Formula & System & Theory & Remark & Mean cation Bader charge in cation layer 1 (counted from the surface, mean of both faces) [e] & Mean cation Bader charge in cation layer 2 (counted from the surface, mean of both faces) [e] \\
\hline
substrate-free HfO$_2$ film 4 cation layers thick, cut parallel to the (010) plane of the monoclinic P21/c crystal & bare & r²SCAN+rVV10 & not checked against measurements; it may have no barrier to the lower form; only metastable & 2.58 & 2.65 \\